Computed values

With DFT (r2SCAN), we obtain for AlTiTaN4 (P21/c) a formation energy of -1.45 eV per atom.
With r²SCAN+U, we obtain for CoSbO4 (No. 13) a maximum on-site magnetic moment of 3.00 Bohr magnetons, a μ_0M_s of 0.00 T and a FM stabilisation energy against the most favourable competing order of -24 meV per magnetic atom.
Calculations on Sr2Ge2Si (No. 59) with DFT (r2SCAN) yield a ρ of 4.14 g cm⁻³, an energy relative to competing phases of -8 meV per atom, a crystal binding energy relative to isolated atoms of 3.80 eV per atom and a DOS at the Fermi level of 0.22 per eV per atom.
Calculations on PtAu2MoO6 (No. 5) with DFT (r2SCAN) yield a ρ of 8.53 g cm⁻³, an energy relative to competing phases of 44 meV per atom and a crystal binding energy relative to isolated atoms of 4.52 eV per atom.
With r²SCAN+U, we obtain for TiV2O5 (No. 63) a ρ of 4.16 g cm⁻³. Experiment gives TiV2O5 (berdesinskiite, C2/c) a density of 4.536 g/cm³ (from X-ray cell).
Calculations on Cu3Re2O10 (P-1) with r²SCAN+U+rVV10 yield a calculated bandgap energy of 1.44 eV.
Calculations on Sr3NiO5 (No. 58) with r²SCAN+U yield a formation energy of -2.37 eV per atom.
Calculations on Sc2MoO6 (No. 13) with DFT (r2SCAN) yield a formation energy of -3.08 eV per atom.
Calculations on Fe3O4 (No. 40) with r²SCAN+U yield a μ_0M_s of 0.00 T and a FM stabilisation energy against the most favourable competing order of -172 meV per magnetic atom. Experiment gives Fe3O4 (spinel, Fd-3m) a saturation magnetisation of 0.6 T (298 K).
Calculations on Cu3Ga5P2Se6 (I-43m) (light: 638, lifetime: 1, gap: HSE06, bands: semilocal) with HSE06, with r²SCAN's spin-orbit correction yield a calculated band-gap energy (E_g) in the PV cell of 1.44 eV.
With DFT (PBEsol), we obtain for Co2Rh4Be3Al2 (I4/mmm) a maximum on-site magnetic moment of 1.59 Bohr magnetons, a μ_0M_s of 0.00 T, a magnitude of the spin polarisation P at the Fermi energy of 0.00 % and a FM stabilisation energy against the most favourable competing order of -7 meV per magnetic atom.
With DFT (r2SCAN), we obtain for a (100) slab of MgMnNi4 (No. 216) a surface energy of 2.01 J/m².
With DFT (r2SCAN), we obtain for In(NO2)3 (R-3) a ρ of 2.98 g cm⁻³, an energy relative to competing phases of 180 meV per atom and a crystal binding energy relative to isolated atoms of 3.76 eV per atom.
Calculations on Bi2O3 (No. 40) with DFT (r2SCAN) yield a total magnetic moment per atom of 0.00 μB per atom.
With DFT (r2SCAN), we obtain for a (10-11) slab of MgOs2O6 (No. 150) a surface energy of 1.63 J/m².
With r²SCAN+U, we obtain for ScMo2(BO3)3 (No. 165) an atomic volume of 10.1 Å^3/atom.
With r²SCAN+U, we obtain for Ni2MoO6 (No. 2) a ρ of 3.97 g cm⁻³ and an energy relative to competing phases of 175 meV per atom.
Calculations on V9Os3Ir2B22 (No. 187) (no spin) with DFT (r2SCAN) yield a ρ of 8.81 g cm⁻³, a crystal binding energy relative to isolated atoms of 6.63 eV per atom and a DOS at the Fermi level of 0.38 per eV per atom.
With r²SCAN+rVV10, we obtain for Na3V2Mn2H12 (No. 81) (remark: the magnetic order is undecided) a maximum on-site magnetic moment of 3.49 Bohr magnetons, a μ_0M_s of 0.89 T, a magnitude of the spin polarisation P at the Fermi energy of 100 % and a FM stabilisation energy against the most favourable competing order of 0.0 meV per magnetic atom.
With DFT (r2SCAN), we obtain for InGeO (No. 12) a ρ of 5.66 g cm⁻³ and a crystal binding energy relative to isolated atoms of 4.06 eV per atom.
Calculations on BaAu3GaS4 (No. 129) with DFT (r2SCAN) yield a total magnetic moment per atom of 0.00 μB per atom.
Calculations on In3B4 (Pmmm) with DFT (r2SCAN) yield a ρ of 5.52 g cm⁻³, an energy relative to competing phases of 365 meV per atom, a crystal binding energy relative to isolated atoms of 4.20 eV per atom and a DOS at the Fermi level of 0.29 per eV per atom.
With r²SCAN+U, we obtain for rhombohedral BiFeO3 (No. 161) a ρ of 8.29 g cm⁻³ and an energy relative to competing phases of 4 meV per atom. Experiment gives it a density of 8.38 g/cm³ (bulk).
Calculations on TbHfTaN4 (No. 61) with DFT (r2SCAN) (remark: 4f moments left out) yield a total magnetic moment per atom of 0.00 μB per atom.